r²SCAN + Landauer transport run on P occupying Ti sites at the (131) twin plane in C54 TiSi2, 2.74 solute atoms per nm², with a the shortest axis and c the longest (remark: this method missed its lab check on pure metals' clean boundaries; may not be converged) finished: excess specific resistance relative to the clean boundary = -0.17 fΩ m², RA = 1.77 fΩ m², average electron reflection coefficient = 52.5 %, Landauer–Büttiker conductance per unit area = 0.2962 ×10¹⁵ S/m²